Calculations on Pd3Al (No. 221) with PBEsol+DMFT yield a largest lasting moment of a d shell in the paramagnet of 0.043 μB, a largest instantaneous moment of a d shell of 0.697 μB and a mass enhancement of the quasiparticles of 1.065.